compound & symmetry & case & functional & result \\
\hline
tetragonal ZrVCu$_{2}$Ga$_{4}$ & P4mm & +3% strain along [100], no Poisson relaxation & HSE12s & calculated bandgap energy 0.0 eV \\
Pb4O2TeSe & Amm2 & - & PBEsol & strong-absorption edge at α = 10 × 10⁴ cm⁻¹ 1.234 eV; R at 589 nm 45.25 %; refractive index n (λ = 589 nm) 4.085; extinction coefficient at 589 nm 1.997; refractive index n (λ = 193 nm) 1.074; extinction coefficient at 193 nm 1.736 \\